{"formula": "BrCl2CsPb", "sg": "P4/mmm", "case": "under biaxial strain of -3% in the (100) plane", "xc": "PBEsol", "volume per atom [Å^3/atom]": 35.1}
{"formula": "Hf2SSe", "sg": "Imm2", "xc": "r²SCAN", "volume per atom [Å^3/atom]": 18.1}
{"formula": "HfTiO4", "sg": "I-4m2", "case": "+2.4% biaxial strain in the (001) plane", "xc": "LDA", "volume per atom [Å^3/atom]": 12.5}
{"formula": "SSn3Te2", "sg": "P-3m1", "case": "-2% [0001] uniaxial strain", "xc": "PBE", "volume per atom [Å^3/atom]": 29.8}
{"formula": "La2O6PbSn", "sg": "R-3", "xc": "PBE", "volume per atom [Å^3/atom]": 16.5}
{"formula": "GeO8SiZr2", "sg": "P3", "xc": "rigid-ion Morse (force field)", "volume per atom [Å^3/atom]": 25.4}
{"formula": "Al7MoNi3W", "sg": "P312", "xc": "MACE-MPA-0 (machine-learned potential)", "volume per atom [Å^3/atom]": 14.0}
{"formula": "CoIrSi2", "sg": "P2_1", "case": "under biaxial strain of -0.5% in the (001) plane", "xc": "PBEsol", "volume per atom [Å^3/atom]": 12.0}